Simulation summary

YPdGa2Al4 (P4/mmm)
functional: MS1
D(E) averaged from about 0.4 eV below to about 0.4 eV above EF: 0.211 states/eV per atom

Sc3RhAl3Si2 (P-62m), (10-10) slab, 17.1 Å film
functional: vdW-DF-cx
remark: doubtful: it includes the strain energy of another functional's geometry
surface energy σ: 1.8 J/m^2